Q: What does G0W0@ωB97X-D3(BJ)//ωB97X-D3(BJ) give for gaseous Ti(C5Me5)(OMe)2 (name: dimethoxo(pentamethylcyclopentadienyl)titanium) (remark: not checked against measurements)?
A: The binding energy of occupied level 7 (counted from the highest, with levels of like energy grouped) is 11.7 eV, the binding energy of occupied level 8 (counted from the highest, with levels of like energy grouped) is 11.7 eV, the binding energy of occupied level 9 (counted from the highest, with levels of like energy grouped) is 12.6 eV, the binding energy of occupied level 10 (counted from the highest, with levels of like energy grouped) is 13.3 eV, the binding energy of occupied level 11 (counted from the highest, with levels of like energy grouped) is 13.9 eV and the binding energy of occupied level 12 (counted from the highest, with levels of like energy grouped) is 14.4 eV.